[LDA] YInH6 (R-3m): density of states within about 0.2 eV of the Fermi energy = 0.172 states/eV per atom
[PBEsol] Mn2B (dimanganese boride) (I4/mcm), (100) biaxial strain, ε = +1%: density of states within about 0.2 eV of the Fermi energy = 0.839 states/eV per atom, strain energy = 3.146 meV/atom, mean in-plane stress (negative in compression) = 5.763 GPa
[r2SCAN+SOC] Ta3Ir5 (Amm2), under 6 GPa: density of states within about 0.2 eV of the Fermi energy = 0.494 states/eV per atom
[HSE06] Ru2CuAl (P4/mmm): density of states within about 0.2 eV of the Fermi energy = 0.440 states/eV per atom, mean carrier speed at the Fermi energy = 6.577 10⁵ m/s